Simulation summary

[r²SCAN] Pb₂Re₂O₉ in #15, (011) face: VBM depth below vacuum = 7.80 eV
[r²SCAN] ZnSi₂PN₅ in #4, (101̄) face: VBM depth below vacuum = 5.90 eV
[r²SCAN] GaAl₃As₄ in #156, (112̄0) face: VBM depth below vacuum = 5.56 eV
[r²SCAN] AlTiSbO6 in P42nm, (110) surface: VBM depth below vacuum = 7.85 eV
[r2SCAN+rVV10] Ga₇AsN₈ in #36, (010) face: VBM depth below vacuum = 5.66 eV
[r2SCAN+rVV10] LiSiSe in P-3m1, (0001) surface: VBM depth below vacuum = 3.60 eV
[r²SCAN] silicon sesquitelluride in #12, (001) face: VBM depth below vacuum = 5.60 eV
[r2SCAN+rVV10] Sn₃TeSe₂ in #14, (010) face: VBM depth below vacuum = 4.60 eV
[r²SCAN] ZnBe₃Te₄ in #24, (104) face: VBM depth below vacuum = 5.50 eV
[r²SCAN] TlAuS in C2/m, (10-1) surface: VBM depth below vacuum = 5.00 eV
[r²SCAN] Tm₃O₄F in #12, (001) face (remark: 4f levels left out): VBM depth below vacuum = 6.45 eV
[r²SCAN] β-Ga2O3 in C2/m, (100) surface: VBM depth below vacuum = 7.31 eV
[r²SCAN] NaY₂Hf₄C₂N₅ in #166, (0001) face: VBM depth below vacuum = 1.20 eV
[r2SCAN+rVV10] silver gallium ditelluride in #122, (110) face: VBM depth below vacuum = 5.39 eV
[r²SCAN] CsHgAlSe₃ in #15, (111) face: VBM depth below vacuum = 4.25 eV
[r²SCAN] anatase-type tin(IV) oxide in #141, (101) face: VBM depth below vacuum = 7.77 eV [lab value: SnO2 (P42/mnm): ionisation energy 7.9 eV]